Q: What does r²SCAN+rVV10 give for a zero-bias junction of w-Ga<sub>0.67</sub>Sc<sub>0.33</sub>N(0001) with Al-terminated NiAl(001) on both sides (8 cation planes thick, ordered alloy with zigzag chains of the rarer cation, CsCl-type NiAl strained to fit the film, abrupt single-domain model, at the interface that the polarization points away from) (remark: not checked against measurements)?
A: The interfacial N–Al contact density (N in the film, Al in the electrode) is 10.6 per nm², the shortest contact distance between film N and electrode Al atoms is 1.88 Å, the average N(film)–Al(electrode) bond length is 1.93 Å, the interfacial Ga–Al contact density (Ga in the film, Al in the electrode) is 2.3 per nm², the shortest contact distance between film Ga and electrode Al atoms is 2.88 Å and the average Ga(film)–Al(electrode) bond length is 2.88 Å.